Calculated properties

Q: What does HSE12s give for hexagonal AlRuNb4C2 in P-6m2?
A: The calculated bandgap energy is 0.0 eV.

Task: estimate the DD-RSH-CAM result for BaGe2Br6 in C2/m.
Answer: calculated bandgap energy 3.8 eV

Task: estimate the hybrid DFT (HSE06) result for tetragonal In2CaSe4 in I422.
Answer: calculated bandgap energy 2.4 eV

Task: estimate the DD-RSH-CAM result for monoclinic Mg2Si2PSbAs2 in C2 (+3% biaxial strain in (001), no Poisson relaxation).
Answer: calculated bandgap energy 1.5 eV